Computed values

Calculations on the ordered Mg$_{0.2}$Cd$_{0.6}$Hg$_{0.2}$Te (010) surface (Cm) (4.6 Å slab) with rMS-RPBEl (remark: doubtful: it includes the strain energy of another functional's geometry) yield a surface formation energy of 0.11 J m-2.
Calculations on HfPd$_{14}$Al (P4/mmm) with MS-B86bl yield an electronic DOS in a window of about ±0.4 eV centered on the Fermi energy of 0.993 states/eV per atom.
Calculations on a slab cut parallel to the (010) plane of W$_4$B$_3$ (film thickness ~8 Å) with PBEsol yield an E$_{vac}$ − E$_F$ of 4.74 eV.
Calculations on a (001) film of CuSn2 (about 12 Å thick) with LDA yield a calculated band-gap energy of 0.00 eV.
With MS-B86bl, we obtain for K$_2$ThAu$_2$Te$_4$ (C2/m) (remark: doubtful: it includes the strain energy of another functional's geometry) a formation enthalpy of -0.91 eV/atom.
With r2SCAN, we obtain for the (100) surface of Y2Pd2Ga (P4/mbm) (11.2 Å film) a mean nearest-neighbour (NN) spacing of 2.784 angstrom, a geometric slab thickness excluding atomic radii of 9.768 angstrom and a minimum nearest-neighbour distance of 2.707 angstrom.
Calculations on a neutral vacancy on the Pd sublattice (site 4 of 5) in ScNbPd$_{14}$ (P4/mmm) (32-atom host supercell) with OFR2 yield an electronic DOS in a window of about ±0.4 eV centered on the Fermi energy of 0.979 states/eV per atom.
With BEEF-vdW, we obtain for the KZnP (11-20) surface (P6$_3$/mmc) (8.1 Å slab) an E$_{vac}$ − E$_{VBM}$ of 3.99 eV.